## MgPt5Zn2 (space group I4/mmm)
r2SCAN results
C11: 277 GPa
C12: 147 GPa
C13: 176 GPa
C33: 238 GPa
C44: 93.2 GPa
C66: 87.6 GPa

## HfTa2Mo (space group Immm)
r2SCAN results
hafnium 5d occupation number per atom: 3.0
hafnium 5d band centre (filled states only, Fermi level at zero): -1.81 eV
tantalum 5d occupation number per atom: 4.0
tantalum 5d band centre (filled states only, Fermi level at zero): -1.79 eV
molybdenum 4d occupation number per atom: 5.4
molybdenum 4d band centre (filled states only, Fermi level at zero): -1.80 eV

## InPd7 (space group I4/mmm)
r2SCAN results
shear modulus μ: 40.7 GPa
Young's modulus: 113 GPa
transverse contraction ratio: 0.39
mass per unit volume: 11.6 g/cm^3
modulus of hydrostatic compression: 173 GPa
universal anisotropy: 3.6

## Al4W3 (space group I4/mmm)
r2SCAN results
tungsten 5d occupation number per atom: 5.2
tungsten 5d band centre (filled states only, Fermi level at zero): -2.25 eV
aluminum 3p occupation number per atom: 2.2
aluminum 3p band centre (filled states only, Fermi level at zero): -3.65 eV